Within PBEsol on r²SCAN+rVV10 geometries, a vacuum-separated ZrO2 (101) slab containing 6 cation planes and constructed from the tetragonal structure (space group P42/nmc) (clean 1×2 slab cell, 1 Si replacing Zr per 91 Å² cell, dopants in the surface cation layer, indices w.r.t. the 3.6 × 3.6 × 5.2 Å cell) (remark: the same calculation in r2SCAN+rVV10 missed its lab check) is found to have an energy change on moving Si from the middle of the film to this site (negative if favorable) of -0.187 eV per Si.